compound  system  method  remark  IP (bulk VBM, average of both sides) [eV]
a free-standing (101) film of 6 cation layers cut from rutile (P42/mnm) GeO2  2×1 cell, with 2 HF taken up on each face per 46 Å² cell  one-shot HSE06 on r2SCAN+rVV10 orbitals and geometries  this method missed its lab check; sensitive to the arrangement of H; the k-mesh can miss a band edge  9.04